According to DFT (r2SCAN), La3Ag4Si2 (C2/m) (remark: metallic, and in good metals electrons carry most of the heat) has a Pugh ratio (K/G) of 2.23, a compressional wave velocity of 4.12 km s⁻¹, a transverse acoustic velocity of 2.18 km s⁻¹, a Debye sound velocity v_D of 2.44 km s⁻¹, a θ_D of 251 K and a minimum lattice thermal conductivity of 0.57 W/(m K).